DFT results

crystal; space group; case; method; remark; result
electron-impact cracking of MoOCl(NH2) gas to MoO(NH2)⁺ + Cl + 2e⁻; -; -; r2SCAN-D4//ωB97X-D3(BJ); "not checked against measurements; a ground state's spin is unsure"; thermochemical threshold energy at 0 K 12.18 eV
hydroxylated monoclinic HfO2(-111), with 2.3 terminal OH and 2.3 bridging OH per nm²; -; "surface O atom (bonded to 2 H and Hf; donating an H bond to O; level with the adsorbate-free surface's top heavy atom) beside reacted HfCl4 (split into Cl3Hf (on Hf and O) and Cl (on Hf)), coverage 0.76 per nm²"; r2SCAN+rVV10; other products may be lower; "shortest bond length O-H 0.96 Å; longest bond length O-H 1.00 Å; bond length O-Hf 2.25 Å; hydrogen-bond length from H to its acceptor (donated to O) 1.66 Å"
Cu; Fm-3m, #225; Fe diffusion via vacancies, Cu-site substitutional–vacancy pair, vacancy also on the Cu site; RPBE on r2SCAN geometries; the same calculation in r2SCAN missed its lab check on differences between solutes; "activation energy of diffusion with equilibrium vacancies 1.68 eV; activation energy of diffusion at a fixed vacancy concentration 0.71 eV"
Si(OEt)4 adsorbed on bare monoclinic ZrO2(-111); -; undissociated, 0.75 molecules/nm²; r2SCAN+rVV10; not checked against measurements; adsorption energy (negative if bound) -3.19 eV
triply charged cation [Ga(C2H4N4)(H2O)5]³⁺ in water; -; "octahedral, singlet, ligand bound by 1 ring N, protonated at ring N; ligand, in any protonation state: 3-amino-1,2,4-triazole"; B3LYP-D4/C-PCM with no outer waters; -; "bond length from Ga to the ligand's ring N 1.987 Å; shortest bond length from Ga to water 2.012 Å; longest bond length from Ga to water 2.029 Å"
cyclo[C(CH(CH2)2)CCHC(CH3)(O)CCH](ads) + O(ads) → cyclo[C(CH(CH)(CH2))CCHC(CH3)(O)CCH](ads) + OH(ads) on Ru(10-15); -; -; RPBE//rev-vdW-DF2; -; activation barrier from the separately adsorbed reactants 1.68 eV
clean C54-TiSi2(001); -; "F atom (in C4F5; bonded to C; F-C 1.33 Å) of reacted octafluorocyclobutane (split into F (on Ti), C4F5 (on Ti) and 2 × F (on Si and Ti)), coverage 0.64 × 10¹⁴ cm⁻²"; RPBE ΔSCF on r2SCAN+rVV10 geometries; "not checked against measurements; the thin slab distorts; the surface is metastable, as it has a lower form; other products may be lower"; core-level F 1s binding-energy shift (relative to F bonded to C in gaseous C4F8, after adding the adsorbate-free surface's work function) -3.80 eV
gas-phase ion-pair formation e⁻ + AsH(tBu) → As(tBu)⁺ (rearranged) + H⁻ + e⁻; -; -; CCSD(T)//ωB97X-D3(BJ); not checked against measurements; thermochemical threshold energy at 0 K 10.10 eV
Si; -; Bi(Si)–S(Si) complex, charge +1, atom: Si with 1 S at 2.30 Å and 3 Si at 2.34 to 2.37 Å, 2.3 Å from the defect; r2SCAN ΔSCF; "such values missed their lab check; one k-point can split like atoms by about 0.3 eV; the frozen core may make Si's shifts 10 to 20% too large"; "core-level Si 2p binding-energy shift (relative to the perfect crystal) 1.14 eV; initial-state part of the Si 2p shift (relative to the perfect crystal) 1.18 eV; final-state (screening) part of the Si 2p shift (relative to the perfect crystal) -0.04 eV"
α-cristobalite SiO2(101) with 4.9 single silanols per nm²; -; etch step (*O)3SiCl + HCl(g) → (*O)2SiCl2 + *OH (HCl breaking the Si-O back bond), 1.63 nm² cell; r2SCAN+rVV10; charges from the smooth valence density; "total Bader charge of the atoms that came from the gas (at the transition state) -0.05 e; total Bader charge of the atoms that came from the gas (with the products adsorbed) -0.05 e"
reaction Mo((CH3)3CNH)(NH2)* + H* → Mo(NH2)* + (CH3)3CNH2* on Mo/N-terminated β-Mo2N(001); -; -; harmonic transition-state theory on rev-vdW-DF2; "this method missed its lab check on barriers; the program warned about an electronic state; only an estimate, as no saddle converged"; "log10 of the forward rate constant in s⁻¹ (200 °C, per site at unit coverages) -7.3; log10 of the forward rate constant in s⁻¹ (300 °C, per site at unit coverages) -3.7; log10 of the forward rate constant in s⁻¹ (400 °C, per site at unit coverages) -1.2"
reaction Rh(cod)* + O* → Rh(cyclo[CH2CH2CHCHCH2CHCHCH])* + OH* on Rh(211); -; cod: 1,5-cyclooctadiene; r2SCAN+rVV10//rev-vdW-DF2; "this method puts whole depositions too far uphill; the slab's lower magnetic state isn't used"; reaction energy (each species adsorbed separately) -0.46 eV
single N atom on β-phase Si3N4(0001) with surface densities of 6.0 nm⁻² OH and 6.0 nm⁻² NH; -; coverage of 0.67 × 10¹⁴ cm⁻²; RPBE-D3//r2SCAN+rVV10; "not checked against measurements; the surface is metastable, as it has a lower form; a bond of the surface opens"; "adsorption energy (negative if bound) -1.42 eV; adsorption energy (against half a free N2 molecule) 3.64 eV"
amorphous InGaZnO4 of low density (5.53 g/cm³); -; "Ga atom (bonded to 4 O; 3.54 Å from the defect) at interstitial H (charge -1; as a hydroxyl; nearest metals Zn at 2.4 Å, Zn at 2.4 Å, Ga at 2.5 Å, In at 2.9 Å and Ga at 2.9 Å)"; r2SCAN; "not checked against measurements; a learned potential made the glass; metals trap two of the electrons, and in HSE06 such forms are almost never as stable as charge +1; includes a lasting rearrangement of the glass; without the cell's charged background, about 0.2 eV higher per unit of positive charge; with the core hole its sign may differ"; "initial-state Ga 1s binding-energy shift (relative to its element's mean in the defect-free film) 0.12 eV; initial-state Ga 1s binding-energy shift (relative to the same atom without the defect) -0.34 eV"
gaseous pyridine; -; N atom (bonded to 2 C), isolated gas-phase molecule; PBEsol ΔSCF on r2SCAN+rVV10 geometries; -; "core-level N 1s binding energy (from the vacuum level, calibrated to one measured line) 404.68 eV; core-level N 1s binding-energy shift (relative to N bonded to 3 H in gaseous NH3) -0.84 eV"
layered hexagonal ZnO alloyed with Na and Sc (4.17% and 4.17% of the cation sublattice, respectively), flat layers imposed; -; zero external stress, random alloy modelled by one Zn44Na2Sc2O48 SQS; LDA; not checked against measurements; "lattice constant a 3.396 Å; lattice constant c 4.411 Å"
gaseous Hf(NEtMe)4⁻; -; doublet, anion of: tetrakis(ethylmethylamido)hafnium (TEMAH); ωB97X-D3(BJ); "more diffuse functions might bind the anion more; the ion is at best metastable"; "Hirshfeld charge on the Hf atom 0.54 e; least positive Hirshfeld charge on one ethylmethylamido ligand -0.40 e; most positive Hirshfeld charge on one ethylmethylamido ligand -0.37 e; Hirshfeld spin population on the Hf atom 0.69; lowest Hirshfeld spin population on one ethylmethylamido ligand 0.07; highest Hirshfeld spin population on one ethylmethylamido ligand 0.09"
the gas-phase dissociative electron attachment e⁻ + CuCp(thf) → CuCp⁻ + THF; -; thf: tetrahydrofuran; PBE0-D3(BJ)//ωB97X-D3(BJ); "not checked against measurements; a structure keeps a stray imaginary mode"; thermochemical threshold energy at 0 K 0.21 eV
reaction Mo((CH3)3CN)(N(CH3)2)2* → Mo(N(CH3)2)2* + (CH3)3CN* on Mo(111); -; -; harmonic transition-state theory on optB88-vdW//rev-vdW-DF2; the same calculation in rev-vdW-DF2 missed its lab check on barriers; "log10 of the forward rate constant in s⁻¹ (200 °C) 9.3; log10 of the forward rate constant in s⁻¹ (300 °C) 9.9; log10 of the forward rate constant in s⁻¹ (400 °C) 10.4"
PdAl; P213, #198; off-center substitutional N at the Pd site; PBEsol; "not checked against measurements; a host atom left its site as it relaxed"; "formation energy relative to that of N's most stable site (extreme Pd-rich limit, where a native defect costs no energy) 1.35 eV; formation energy relative to that of N's most stable site (extreme Al-rich limit, where a native defect costs no energy) 0.00 eV; formation energy relative to that of N's most stable site (chemical potentials midway between their two extremes) 0.55 eV"
La-doped wurtzite Al0.75Sc0.25N with La on 16.7% of cation sites; -; (0001) film, +1% epitaxial strain, one Al28Sc12La8N48 SQS supercell; HSE06 on r2SCAN+rVV10 geometries; this method missed its lab check; calculated band gap (counting any defect levels) 3.28 eV
gaseous V(OiPr); -; name: isopropoxovanadium; PBE0-D3(BJ)//ωB97X-D3(BJ); not checked against measurements; "vertical ionization energy 6.59 eV; adiabatic ionization energy 6.34 eV; vertical electron affinity 0.49 eV; adiabatic electron affinity 0.57 eV; anion vertical detachment energy 0.61 eV"
antiparallel MoS2/WS2 van der Waals bilayer with stacking sequence AbA/BaB (bottom layer first); -; sites lettered from the bottom, anions in capitals, strained to a common lattice, in an applied vertical field D/ε0, positive upward, atoms held fixed, steps are vacuum above minus below, without the applied field's own drop; r2SCAN+rVV10; not checked against measurements; electrostatic potential step at 2 V/nm 2071.1 mV
substitutional F at the O site in a-InGaZnO with In:Ga:Zn = 10:1:1; -; where the host O had one 1.87 Å bond to Ga and two bonds to In of 2.19 and 2.31 Å; r2SCAN; "a learned potential made the glass; not checked against measurements; one site in one model; in a larger cell the conduction band may take its electrons; includes a lasting rearrangement of the glass"; transition level below conduction band (+1/-1) -1.54 eV